Simulation summary

According to r²SCAN+rVV10 shifted to the HSE06 gap, SrBi<sub>5</sub>O<sub>9</sub> (P1) has a refractive index at long wavelengths of 2.39, an electronic permittivity of 5.73, a refractive index at 589 nm of 2.34, a birefringence at long wavelengths of 0.293, a birefringence at 589 nm of 0.250 and an onset of direct absorption at 1 per μm of 1.61 eV.

At the r²SCAN+rVV10 shifted to the HSE06 gap level, C18H10CrO5 (P-1) shows a refractive index at long wavelengths of 1.96, an electronic permittivity of 3.84, a refractive index at 589 nm of 2.08, a birefringence at long wavelengths of 0.249, a birefringence at 589 nm of 0.313 and a Abbe number of 7.7.

According to r²SCAN+rVV10 shifted to the HSE06 gap, SO<sub>2</sub>Cl<sub>2</sub> (Fdd2) has a refractive index at long wavelengths of 1.69, an electronic permittivity of 2.87, a refractive index at 589 nm of 1.72, a birefringence at long wavelengths of 0.091, a birefringence at 589 nm of 0.101 and a Abbe number of 43.

According to r²SCAN+U shifted to the HSE06 gap, Li3Cr3GeO8 (R-3m) has a refractive index at long wavelengths of 1.95, an electronic permittivity of 3.81, a refractive index at 589 nm of 1.99, a birefringence at long wavelengths of 0.164, a birefringence at 589 nm of 0.178 and a Abbe number of 39.

According to r²SCAN shifted to the HSE06 gap, YBi<sub>15</sub>O<sub>24</sub> (Pm) has a refractive index at long wavelengths of 2.34, an electronic permittivity of 5.48, a refractive index at 589 nm of 2.46, a birefringence at long wavelengths of 0.020, a birefringence at 589 nm of 0.028 and a Abbe number of 14.

At the r²SCAN+rVV10 shifted to the HSE06 gap level, Rb<sub>2</sub>MgSe<sub>2</sub> (Ibam) shows a refractive index at long wavelengths of 1.93, an electronic permittivity of 3.72, a refractive index at 589 nm of 2.00, a birefringence at long wavelengths of 0.029, a birefringence at 589 nm of 0.035 and a Abbe number of 17.

At the r²SCAN shifted to the HSE06 gap level, Zn3BeS4 (P-43m) shows a refractive index at long wavelengths of 2.28, an electronic permittivity of 5.18, a refractive index at 589 nm of 2.35, a Abbe number of 23, an onset of direct absorption at 1 per μm of 4.04 eV and a calculated onset above band gap of 0.02 eV.

At the r²SCAN shifted to the HSE06 gap level, BaTi<sub>4</sub>N<sub>6</sub> (Cmcm) shows a refractive index at long wavelengths of 3.47, an electronic permittivity of 12.1, a refractive index at 589 nm of 3.98, a birefringence at long wavelengths of 0.181, a birefringence at 589 nm of 0.499 and an onset of direct absorption at 1 per μm of 1.32 eV.